Within DFT-HSE06, LiCaRuGa3 in No. 160 (biaxially strained by +1.5% in the (0001) plane, cell otherwise fixed) is found to have a lowest optical phonon frequency at Γ (imaginary shown as negative) of 112.2 cm⁻¹.